Q: What does DFT-r2SCAN give for Ti₂Co₂Rh₂ZnAl (P4̄m2)?
A: The computed bandgap energy is 0.0 eV.